1. Hg7Cd24PtTe32 [P2]: r2SCAN+rVV10 density 6.33 g/cc, energy relative to competing phases 38 meV/atom, cohesive energy (E_coh) 2.33 eV/atom, N(EF) 0.00 per eV per atom
2. DyCuGe [P63mc]: DFT (r2SCAN) (remark: 4f levels left out) computed VBM–CBM gap 0.0 eV
3. CaY [R-3m]: DFT (r2SCAN) volume per atom 37 Å³/atom
4. wurtz-stannite Li2CdSiS4(110) surface: DFT (r2SCAN) surface energy σ 0.3 J m-2
5. Zr5CuIn3 [P-62m]: DFT (r2SCAN) density 7.43 g/cc, energy relative to competing phases 36 meV/atom, cohesive energy (E_coh) 4.73 eV/atom, N(EF) 0.82 per eV per atom
6. Pb3TiO5 [P21]: DFT (r2SCAN) stabilization energy due to electron self-trapping 0.02 eV, electron polaron level depth (E_CBM − ε_pol) 1.03 eV
7. CuPdO2 [Pmmm]: DFT (r2SCAN) shear modulus 29 GPa, Young's modulus 83 GPa
8. Lu2Cu2Sn(211) surface [P4/mbm]: DFT (r2SCAN) vacuum work function 3.8 eV
9. W2Mo [Fmmm], (110) surface: DFT (r2SCAN) surface energy σ 3.6 J m-2
10. Ta2Nb3Mo2 [I4/mmm]: DFT (r2SCAN) ΔEf -0.1 eV/atom
11. KTlSrNb6Cl18 [R3]: hybrid DFT (HSE06) volume per atom 25 Å³/atom
12. Ti9SnO20 [C2/m]: an optimally tuned hybrid with spin-orbit coupling computed VBM–CBM gap 3.6 eV
13. Ag2SnTe2Se [Cmc21]: HSE06 with spin-orbit coupling where it matters, averaged at 300 K, over all directions ⟨mh*⟩ (HSE06) 0.69 m_e
14. Ba8Sr7RuO2(O2)15(-111) surface [P1]: DFT (r2SCAN) (remark: may be polar) surface energy σ 0.5 J m-2
15. Lu2ZrO5 [P-1]: the study of doping limits (r2SCAN, against HSE06's band edges) EF − EV at the p-type doping limit 1.97 eV, depth of the n-type pinning level below the bottom of the conduction band 0.80 eV, doping limit (lesser of n-type and p-type) 0.80 eV
16. HfZr3O8 [P1], F on O's site: the study of a defect in HSE06 (on r2SCAN's structures) EC − ED (HSE06) 0.34 eV, EA − E_VBM of the defect (HSE06) 5.20 eV, deepest defect level from the nearest band edge (HSE06) 0.34 eV
17. TiMo8 [I4/mmm]: DFT (r2SCAN) density 9.62 g/cc, energy relative to competing phases -1 meV/atom, cohesive energy (E_coh) 5.61 eV/atom, N(EF) 0.49 per eV per atom
18. Hg2SiO4 [Pnma]: hybrid DFT (HSE06) computed VBM–CBM gap 1.8 eV
19. Fe5Ge [P-3m1]: DFT (r2SCAN) formation energy E_f of the most favorable swap defect between two different elements 0.00 eV
20. MgGa5O8 [F-43m]: DFT (r2SCAN) volume per atom 11 Å³/atom
21. Ag2NiF4(100) surface [P21/c], slab: large: the study of adsorption in HSE06+D4 (starting from r2SCAN's structures) adsorption energy E_ads of CO calculated using HSE06 with the D4 dispersion correction -0.73 eV
22. MgHgZn2S4 [I-42m], (102) surface: r2SCAN+rVV10 surface energy σ 0.6 J m-2
23. farringtonite trimagnesium phosphate: hybrid DFT (HSE06) net magnetic moment μ 0.0 μ_B/atom
24. BaAg2GeS4 [I-42m]: evGW0 from r2SCAN Eg^dir (evGW₀) 2.63 eV
25. V8C7 [P4332], dilute N solute: DFT (r2SCAN) solution energy of N on the C site -1.18 eV, solution energy of N on the C site at saturation 0.32 eV, N_C defect relaxation volume ΔV_rel -0.7 Å³
26. BaZn2P2 [P-3m1]: DFT (r2SCAN) computed minimum direct band gap 1.11 eV
27. Ta2SiC [P63/mmc], no spin: DFT (r2SCAN) ΔEf -0.6 eV/atom
28. MgHg2Cd2Te5 [I-4m2], H_{i} center: r2SCAN+rVV10 effective volume of one added hydrogen atom 12.8 Å³, total magnetic moment of the cell with one extra H atom relative to the pristine cell 0.00 Bohr magnetons
29. Zr5AgPb3 [P63/mcm]: DFT (r2SCAN) compression modulus 108 GPa
30. Ca2Bi10O17 [P1], Si_{i} center: r2SCAN+rVV10, against HSE06's band edges position of the defect's donor level below E_CBM 0.87 eV
31. YIrO4 [P21/c]: DFT (r2SCAN) largest site-resolved magnetic moment 0.68 Bohr magnetons, spontaneous magnetization 0.00 T, energy gain of the FM state over the most stable alternative spin configuration -60 meV per magnetic atom
32. Ir2VTe2 [Pnma]: r2SCAN+rVV10 largest site-resolved magnetic moment 1.39 Bohr magnetons, spontaneous magnetization 0.00 T, absolute spin polarisation at the Fermi level 0.00 %, energy gain of the FM state over the most stable alternative spin configuration -22 meV per magnetic atom